Simulation summary

r²SCAN predicts that bismuth incorporated on the yttrium sublattice in rhombohedral yttrium oxide fluoride has a Bader charge on Bi for defect charge state q = +2 of 2.59 e, a Bader charge on Bi for defect charge state q = +1 of 2.24 e and a Bader charge on Bi for defect charge state q = 0 of 2.04 e.